{"compound": "SiCl3CH3 on (131)-oriented C54 TiSi2 with a mixed Si/Ti terminating layer (crystal axes chosen so that a < b < c)", "method": "rev-vdW-DF2", "minimum bond length from adsorbed-species chlorine to surface titanium [Å]": 2.69, "intramolecular C–H bond length of the adsorbed species [Å]": 1.10, "intramolecular C–Si bond length of the adsorbed species [Å]": 1.84, "longest Si–Cl bond in the adsorbed species [Å]": 2.10}